formula & symmetry & system & theory & formation energy [eV] \\
\hline
LaYO₃ (lanthanum yttrium oxide) & P3m1 & neutral La-on-Y antisite defect, 30-atom supercell, elemental reference states & DFT (LDA) & 0.4 \\